[harmonic transition-state theory on r²SCAN+rVV10//rev-vdW-DF2] H₂O* dissociation to OH* + H* on CH₂CHCH₂/Ru(0001) with 2.9 CH₂CHCH₂ species/nm², 1.02 nm² of surface per periodic cell (remark: the same calculation in rev-vdW-DF2 missed its lab check on clean surfaces' barriers; any barrier to entering the layer is left out): log10 of the probability of reaction per impinging gas molecule at 300 °C, provided the layer does not block it = -1.8
[harmonic transition-state theory on rev-vdW-DF2] reaction Mo(PhEt)2* → Mo(PhEt)* + PhEt* on Mo(110) precovered with 9.1 O per nm², 1.75 nm² cell, PhEt: ethylbenzene (remark: this method missed its lab check on clean surfaces' barriers; the path may rise further; any barrier to entering the layer is left out; only an estimate, as no saddle converged; may be too fast, as any rise to the separated fragments isn't counted): log10 of the probability of reaction per impinging gas molecule at 300 °C, provided the layer does not block it = 0.0
[harmonic transition-state theory on r²SCAN+rVV10//rev-vdW-DF2] CH₃CH(CH₃)OH* dissociation to CH₃CH(CH₂)OH* + H* on CH₂CHCH₂/Rh(111) with 3.0 CH₂CHCH₂ species/nm², 1.01 nm² of surface per periodic cell (remark: the same calculation in rev-vdW-DF2 missed its lab check on clean surfaces' barriers; any barrier to entering the layer is left out; the slab's lower magnetic state isn't used; may be too fast, as any rise to the separated fragments isn't counted): log10 of the probability of reaction per impinging gas molecule at 300 °C, provided the layer does not block it = -2.8
[harmonic transition-state theory on RPBE//rev-vdW-DF2] HCN* → CH* + N* on Ir(111) precovered with 3.9 N/nm², 1.03 nm² of surface per periodic cell (remark: the barrier may be too high, as the path starts above the reactants' lowest state; the layer rearranges into a higher form than its reference, and a lower one may exist; any barrier to entering the layer is left out): log10 of the probability of reaction per impinging gas molecule at 300 °C, provided the layer does not block it = -13.2